Computed values

C5H12F5N2P (No. 9) was studied in r2SCAN+rVV10, where its computed energy band gap equals 3.89 eV.

Ac2GeTe (No. 166) was studied in r2SCAN+rVV10, where its computed energy band gap equals 0.00 eV.